Computed values

C2Ni6ScTe2 (Pm) / PBEsol / mean first-shell distance at the Ni site 1.864 Å
IrNi2Si4Ti (Pm) / PBEsol / mean first-shell distance at the Ni site 2.474 Å